Simulation summary

| crystal | symmetry | case | theory | remark | result | observed |
|---|---|---|---|---|---|---|
| Ba2FeGe2O7 | P-421m | Al substituting for Ge, 1 in 8 | r2SCAN+rVV10 | - | net μ_spin per cell 17 Bohr magnetons; maximum site-projected spin moment 3.568 Bohr magnetons | - |
| AlPS4 | C2/m | neutral S vacancy (1-fold site), 48-atom cell, from the pure elements | HSE06+D3(BJ) | doubtful: it includes the strain energy of another functional's geometry | defect formation energy 2.42 eV | - |
| Bi2 S2 Se1 | Immm, No. 71 | - | rMS-RPBEl | - | theoretical bandgap energy 0.81 eV | - |
| Cu3 O2 Se2 Sr2 | I4/mmm, No. 139 | neutral Se self-interstitial (Se_i), periodic cell with 36 atoms | HSE | doubtful: a missing or small moment may come from starting with too little spin, or none | D(E) averaged from about 0.4 eV below to about 0.4 eV above EF 0.225 states/eV per atom | - |
| Ba1 Ca1 Cd1 Sb2 | Cmc21, No. 36 | - | r²SCAN | - | hole effective mass mh* harmonically averaged over directions 0.246 m0 | - |
| Ge1 Pb3 Si3 Sn1 | Cm, No. 8 | - | PET-OMAD-S (machine-learned potential) | - | enthalpy of formation 0.32 eV per atom | - |
| Mg1 Pb6 S8 Zn1 | P-1, No. 2 | - | SOGGA | doubtful: it includes the strain energy of another functional's geometry | excess enthalpy over a mechanical mixture of C2/m MgPb3S4 and C2/m ZnPb3S4 1.180 meV atom⁻¹ | - |
| NbVMo3 | Cmcm | (010) surface, 15.6 Å film | r2SCAN+rVV10 | - | surface energy σ 3.50 J/m2 | - |
| Pd6 Pt2 V1 | Fmmm, No. 69 | - | r²SCAN | - | enthalpy of formation -0.23 eV per atom | - |
| O3 Sn1 Sr1 | P21/m, No. 11 | - | HSEsol | - | theoretical largest eigenvalue gap in the neighborhood of the Fermi level 3.933 eV; theoretical energy of the lowest unoccupied state relative to the highest occupied state 3.933 eV | O3 Sn1 Sr1 (perovskite, Pnma): optical gap = 4.06 eV |
| CaZnGa3 | I4mm | (100) surface, 8.3 Å film | GGA-PBEsol | - | D(E) averaged from about 0.2 eV below to about 0.2 eV above EF 0.467 states/eV per atom | - |
| MnFe4Pt2Ni3 | P4mm | - | r2SCAN+rVV10 | - | D(E) averaged from about 0.4 eV below to about 0.4 eV above EF 0.665 states/eV per atom; degree of spin polarisation around EF -57.57 %; maximum site-projected spin moment 3.711 Bohr magnetons | - |
| O4 Ta1 V1 | C2/m, No. 12 | neutral O-site vacancy (v_O) (site 2 of 4), periodic cell with 36 atoms | r2SCAN+rVV10 | - | net μ_spin per cell 14 Bohr magnetons; maximum site-projected spin moment 1.895 Bohr magnetons | - |
| B1 InAs | - | Nb incorporated on the In sublattice (Nb_In), on 1 of 16 sublattice sites | r²SCAN | - | cell parameter a 5.677 Å; average bond length at the dopant site (6 nearest neighbors) 2.688 Å; relative change in volume per atom -0.381 % | - |
| C2 Ta2 V1(11-20) slab | R-3m, No. 166 | 7.7 Å thick | GGA-PBEsol | - | D(E) averaged from about 0.2 eV below to about 0.2 eV above EF 0.698 states/eV per atom | - |
| O10 Ta1 V3 | P-4m2, No. 115 | - | HSE06+D3(BJ) | - | enthalpy of formation -2.32 eV per atom | - |